Simulation summary

| crystal | space group | functional | shortest interatomic contact [Å] |
|---|---|---|---|
| RbGeF2Cl | P21/m | HSE | 1.828 |
| InGa2Al3P6 | C2 | HSE | 2.363 |
| InAl2N3 | Cc | HSE | 1.872 |
| Y2Fe2CSn2 | C2/m | GGA-PBEsol | 1.748 |
| TiWO5 | Cm | HSE | 1.658 |
| RbZnInAs2 | C2/m | HSE | 2.546 |
| Ag3Sn4 | C2/m | r²SCAN | 2.837 |
| CaNb2O6 (calcium metaniobate) | C2/m | HSE | 1.793 |
| La3FeAu | C2/m | r²SCAN | 2.392 |
| Pd3AgZn | C2/m | r²SCAN | 2.580 |
| Fe2Ni5 | C2/m | GGA-PBEsol | 2.441 |
| LaAs2 | P21/c | r²SCAN | 2.466 |
| BaCuBiSe3 | P21/m | HSE | 2.495 |
| Ti6C5O | C2/m | r²SCAN | 2.105 |
| CoCu4Al5 | C2/m | r²SCAN | 2.395 |
| Pd2Au2Cu | C2/m | r²SCAN | 2.736 |
| In3GaN2As2 | Cm | r²SCAN | 1.988 |
| Sn5HgSe6 | C2/m | GGA-PBEsol | 2.937 |
| NbO2 (niobium dioxide) | P21/c | r²SCAN | 1.923 |
| ScBiO4 | P2/c | HSE | 2.032 |
| Pb3SSe2 | C2/c | r²SCAN | 2.990 |
| Ta2S3 | P21/m | r²SCAN | 2.388 |
| Y4AlCl5 | C2/m | r²SCAN | 2.729 |
| Ca2Ga3Al | Cm | r²SCAN | 2.628 |